Na2VOF4 (space group C2/c, No. 15) was studied in r²SCAN+U, where its principal EFG component Vzz at the V site equals 5.07 ×10²¹ V/m², its ηQ(V) equals 0.08, its abs(CQ) for V equals 6.38 MHz, its highest V NQR frequency equals 1.37 MHz, its principal EFG component Vzz at the O site equals -1.80 ×10²¹ V/m² and its ηQ(O) equals 0.11.

Sr4SbS2 (space group Cmcm) was studied in r²SCAN+rVV10, where its principal EFG component Vzz at the Sb site equals -15.3 ×10²¹ V/m², its ηQ(Sb) equals 0.57, its abs(CQ) for Sb equals 200 MHz, its highest Sb NQR frequency equals 56.9 MHz, its principal EFG component Vzz at the S site equals 1.26 ×10²¹ V/m² and its ηQ(S) equals 0.38.

Within r²SCAN+rVV10, CsSCN (space group Pnma, No. 62) is found to have a principal EFG component Vzz at the Cs site of -3.27 ×10²¹ V/m², a ηQ(Cs) of 0.38, an abs(CQ) for Cs of 0.271 MHz, a highest Cs NQR frequency of 0.057 MHz, a principal EFG component Vzz at the C site of -3.35 ×10²¹ V/m² and a ηQ(C) of 0.00.

NH4Sn(C2O4)F (space group P2_1/c, No. 14) was studied in r²SCAN+rVV10, where its principal EFG component Vzz at the N site equals -0.32 ×10²¹ V/m², its ηQ(N) equals 0.53, its abs(CQ) for N equals 0.157 MHz, its highest N NQR frequency equals 0.138 MHz, its principal EFG component Vzz at the Sn site equals -23.3 ×10²¹ V/m² and its ηQ(Sn) equals 0.29.